Calculated properties

compound; space group; method; remark; energy of mixing from SiO2 and TiO2 in the P3221 structure [meV/atom]
TiSi2O6; C2; r²SCAN; doubtful: it includes the strain energy of another functional's geometry; 4.063